First-principles data

[PBE+D3] Mg2SSe [R-3m], As substituting for S, 1 in 8: net spin moment of the cell = 0.998 μB, largest spin moment on one atom = 0.591 μB
[MACE-MPA-0 (machine-learned potential)] orthorhombic TaWCN [Pmm2], Se incorporated on the C sublattice (Se_{C}), 1 in every 8 substituted: substitution energy = 2.64 eV
[PET-MAD-S 1.6 (machine-learned potential)] hexagonal Pt6GeGa2 [P-6]: shear modulus (Hill average) = 23.49 GPa, Young's modulus (Hill average) = 67.50 GPa, elastic constant C11 = 203.7 GPa, elastic constant C12 = 187.0 GPa, elastic constant C13 = 159.2 GPa, elastic constant C33 = 197.2 GPa
[DFT-PBE] IrCoSi2 [P21], (001) surface, 13.9 Å film: mean distance to the nearest neighbour = 2.363 Å, distance between the film's outermost nuclei = 12.18 Å, shortest distance between two atoms = 2.303 Å
[DFT-PBE] tetragonal KSn2Br5 [I4/mcm]: lattice constant a = 8.473 Å, lattice constant c = 15.06 Å
[PET-OMat-S (machine-learned potential)] trigonal CoCuSn2(11-20) slab [P-3m1], film thickness 6.0 Å: surface energy = 1.06 J/m2
[DFT (LDA)] orthorhombic PtPdSi2 [Pmc21], As incorporated on the Si sublattice (As_{Si}) (next to 4 Pd, 2 Pt and 2 Si), 1 in every 16 substituted: substitution energy = 0.99 eV
[revPBE] trigonal TaMoCN(11-20) slab [P3m1], film thickness 7.3 Å (remark: doubtful): density of states at the Fermi level = 0.326 states/eV per atom
[HSE06@PBE] monoclinic GeSi2N4(100) slab [P21/m], film thickness 13.5 Å: electron affinity = 5.08 eV
[vdW-DF-cx] orthorhombic ZrTe5 (zirconium pentatelluride) [Cmcm], isolated sheet, 1-layer-thick film (remark: doubtful: it includes the strain energy of another functional's geometry): formation energy = -0.39 eV/atom
[DFT-PBEsol] rhombohedral Ga2CO [R3m]: density of states within about 0.4 eV of the Fermi level = 0.115 states/eV per atom
[DFT-PBEsol] TaC (tantalum carbide), thin (001)-oriented layer, ~11 Å thick, outermost Ta replaced by Zr: density of states within about 0.2 eV of the Fermi level = 0.338 states/eV per atom
[DFT (r2SCAN)] hexagonal TiW2CN2(11-20) slab [P-6m2], film thickness 4.3 Å: density of states within about 0.2 eV of the Fermi level = 0.684 states/eV per atom
[SevenNet-l3i5 (machine-learned potential)] orthorhombic Sn2GeSiO8 [Cmm2], neutral O vacancy defect (Vac_{O}) (site 1 of 4), 24-atom supercell, referenced to the pure elements: formation energy = 4.01 eV
[DFT-PBEsol] monoclinic Li2VMoO4 [C2/m]: shortest distance between two atoms = 2.016 Å
[DFT (LDA)] Ir (iridium), neutral O interstitial (O_{i}), 27-atom simulation cell: density of states within about 0.4 eV of the Fermi level = 0.902 states/eV per atom